DFT results

GGA-PBEsol predicts that Pb2HgSn2S5 (R-3m) (remark: without LO-TO splitting) has a highest zone-center phonon of 235 cm-1.
PET-OMat-S (machine-learned potential) predicts that Ca3Mn2O5 (Immm) has a volume of 13 Å³/atom.
GGA-PBEsol predicts that ZrIrCoAl (F-43m) (-1.2% biaxial strain in the (001) plane) has a density of states within about 0.2 eV of the Fermi level of 0.417 states/eV per atom, a mean Fermi velocity of 3.439 10⁵ m/s, a spin polarisation near the Fermi level of 43.61 %, a largest spin moment on one atom of 0.928 μB, an energy relative to the unstrained cell of 3.467 meV/atom and a mean in-plane stress, positive in tension of -2.897 GPa.
PET-MAD-S 1.6 (machine-learned potential) predicts that Zr2Ge (P4/nmm) (remark: without LO-TO splitting) has a highest zone-center phonon of 257 cm-1.
HSE06+D3(BJ) gives GeSbS3 (R-3) an electron effective mass of 0.21 m_e.
PET-MAD-S 1.6 (machine-learned potential) gives HgGa2SnAs4 (I-42m) a volume of 26 Å³/atom.
HSE12+SOC predicts that Pd6CuAu2Zn3 (Cmmm) has a density of states within about 0.4 eV of the Fermi level of 0.178 states/eV per atom.
HISS gives Ta2Nb2Au (C2/m) a volume of 18 Å³/atom.
PET-OMat-S (machine-learned potential) predicts that Cd5SeTe4 (R3m) has a formation energy of -0.5 eV/atom.
r²SCAN predicts that NiAuBi2 (P-3m1) (remark: doubtful: differences from other cells or methods may come from unequal k-meshes, smearings or other settings; without LO-TO splitting) has a highest zone-center phonon of 171 cm-1.
GGA-PBEsol gives ZrTiSi2 (Amm2) (remark: doubtful: it relaxed to a cell whose proportions differ from the given one's by over 8%) a volume of 16 Å³/atom.
HSE gives VW2CN2 (Amm2) (remark: doubtful: it includes the strain energy of another functional's geometry) a formation energy of -0.4 eV/atom.
HSE06+D3(BJ) predicts that TaNbCSe2 (C2/m) has a calculated band gap of 0.0 eV.
HSE gives Pb4S2SeTe (I-4m2) (at 0.5 GPa) a lattice constant a of 6.173 Å, a lattice constant c of 12.24 Å, a density of 7.826 g/cm³, a mean distance to the nearest neighbour of 2.972 Å, a shortest distance from Se to its first shell of neighbours of 3.091 Å and a longest distance from Se to its first shell of neighbours of 3.148 Å.
HSE gives CuAsS2 (Pnma) (on the lattice of CuSbS2) a calculated band gap of 0.5 eV.
DFT-LDA gives TiCrMo (Imma) a density of states within about 0.4 eV of the Fermi level of 0.717 states/eV per atom and an energy of mixing from TiCr2 and TiMo2 in the Fd-3m structure of 31.97 meV/atom.